Simulation summary

At the MGGAC level, BaBF5 (Pmn21) shows a strong-absorption onset (α = 10 μm⁻¹) of 9.777 eV, an optical reflectance for 589 nm light of 3.300 %, a refractive index at 589 nm of 1.444, an Im(ñ) at 589 nm of 0.000, a refractive index at 193 nm of 1.518 and an Im(ñ) at 193 nm of 0.000.
According to GAM, Ga$_{2}$AlN$_{2}$P (Imm2) ((010) plane strained biaxially by +1%) has a strong-absorption onset (α = 10 μm⁻¹) of 2.966 eV, an optical reflectance for 589 nm light of 24.27 %, a refractive index at 589 nm of 2.933, an Im(ñ) at 589 nm of 0.149, a refractive index at 193 nm of 2.551 and an Im(ñ) at 193 nm of 1.957.
At the HSE06 hybrid DFT level, Pb$_{2}$ZnF$_{6}$ (I4/mmm) (same cell size and shape as Ba$_{2}$ZnF$_{6}$) shows a strong-absorption onset (α = 10 μm⁻¹) of 6.392 eV, an optical reflectance for 589 nm light of 6.518 %, a refractive index at 589 nm of 1.686, an Im(ñ) at 589 nm of 0.000, a refractive index at 193 nm of 2.443 and an Im(ñ) at 193 nm of 0.174.
According to r2SCAN0, silane (I$\bar{4}$3m) has a strong-absorption onset (α = 10 μm⁻¹) of 9.304 eV, an optical reflectance for 589 nm light of 4.206 %, a refractive index at 589 nm of 1.516, an Im(ñ) at 589 nm of 0.000, a refractive index at 193 nm of 1.701 and an Im(ñ) at 193 nm of 0.000.
According to GW (G0W0@HSE06), Si$_{2}$PN$_{3}$ (P2$_{1}$) (same cell size and shape as Ge$_{2}$PN$_{3}$) has a strong-absorption onset (α = 10 μm⁻¹) of 3.599 eV, an optical reflectance for 589 nm light of 20.92 %, a refractive index at 589 nm of 2.686, an Im(ñ) at 589 nm of 0.000, a refractive index at 193 nm of 2.695 and an Im(ñ) at 193 nm of 1.638.
At the rev-vdW-DF2 level, Ca$_{2}$Li$_{2}$STeF$_{2}$ (P4mm) shows a strong-absorption onset (α = 10 μm⁻¹) of 3.524 eV, an optical reflectance for 589 nm light of 17.21 %, a refractive index at 589 nm of 2.418, an Im(ñ) at 589 nm of 0.000, a refractive index at 193 nm of 1.761 and an Im(ñ) at 193 nm of 1.773.
At the HSE06 hybrid DFT level, Na$_{2}$CdBr$_{4}$ (Cmmm) (-2.25% uniaxial deformation along [001]) shows a strong-absorption onset (α = 10 μm⁻¹) of 5.355 eV, an optical reflectance for 589 nm light of 7.755 %, a refractive index at 589 nm of 1.772, an Im(ñ) at 589 nm of 0.000, a refractive index at 193 nm of 2.168 and an Im(ñ) at 193 nm of 0.524.
At the DSH level, silicon diselenide (Ibam) (at 2 GPa) shows a strong-absorption onset (α = 10 μm⁻¹) of 4.304 eV, an optical reflectance for 589 nm light of 17.39 %, a refractive index at 589 nm of 2.430, an Im(ñ) at 589 nm of 0.000, a refractive index at 193 nm of 2.953 and an Im(ñ) at 193 nm of 1.661.
At the rev-vdW-DF2 level, In$_{2}$GeF$_{4}$ (I4/mmm) shows a strong-absorption onset (α = 10 μm⁻¹) of 2.128 eV, an optical reflectance for 589 nm light of 33.31 %, a refractive index at 589 nm of 3.679, an Im(ñ) at 589 nm of 0.419, a refractive index at 193 nm of 1.602 and an Im(ñ) at 193 nm of 1.455.
According to r2SCAN meta-GGA, Mg2C3 (Pnnm) (at 6 GPa) has a strong-absorption onset (α = 10 μm⁻¹) of 3.338 eV, an optical reflectance for 589 nm light of 20.57 %, a refractive index at 589 nm of 2.660, an Im(ñ) at 589 nm of 0.000, a refractive index at 193 nm of 1.173 and an Im(ñ) at 193 nm of 0.947.
At the sX-LDA level, Fr$_{2}$NaLiSe$_{2}$ (P$\bar{4}$m2) (-3% uniaxial deformation along [100]) shows a strong-absorption onset (α = 10 μm⁻¹) of 3.422 eV, an optical reflectance for 589 nm light of 15.65 %, a refractive index at 589 nm of 2.309, an Im(ñ) at 589 nm of 0.001, a refractive index at 193 nm of 1.531 and an Im(ñ) at 193 nm of 1.302.
At the HSE06 hybrid DFT level, PtS$_{2}$O$_{8}$ (C2/m) shows a strong-absorption onset (α = 10 μm⁻¹) of 4.030 eV, an optical reflectance for 589 nm light of 11.15 %, a refractive index at 589 nm of 2.002, an Im(ñ) at 589 nm of 0.000, a refractive index at 193 nm of 1.431 and an Im(ñ) at 193 nm of 0.493.
According to evGW@r2SCAN, AuSbS$_{2}$ (Pnma) (at 3 GPa) has a strong-absorption onset (α = 10 μm⁻¹) of 1.972 eV, an optical reflectance for 589 nm light of 44.30 %, a refractive index at 589 nm of 4.839, an Im(ñ) at 589 nm of 0.811, a refractive index at 193 nm of 1.922 and an Im(ñ) at 193 nm of 2.028.
At the r2SCAN+rVV10 level, 2H-tungsten ditelluride (at 4 GPa) shows a strong-absorption onset (α = 10 μm⁻¹) of 1.508 eV, an optical reflectance for 589 nm light of 43.46 %, a refractive index at 589 nm of 4.553, a refractive index at 193 nm of 1.521 and an Im(ñ) at 193 nm of 2.389.
At the GGA-PBEsol level, Rb$_{2}$PbCd$_{2}$Se$_{4}$ (C2/m) (at 2 GPa) shows a strong-absorption onset (α = 10 μm⁻¹) of 2.474 eV, an optical reflectance for 589 nm light of 29.21 %, a refractive index at 589 nm of 3.338, an Im(ñ) at 589 nm of 0.204, a refractive index at 193 nm of 1.518 and an Im(ñ) at 193 nm of 1.955.
At the HLE17 level, Al$_{5}$P$_{2}$As$_{3}$ (I$\bar{4}$m2) (at 2 GPa) shows a strong-absorption onset (α = 10 μm⁻¹) of 3.692 eV, an optical reflectance for 589 nm light of 23.30 %, a refractive index at 589 nm of 2.866, an Im(ñ) at 589 nm of 0.000, a refractive index at 193 nm of 1.917 and an Im(ñ) at 193 nm of 2.827.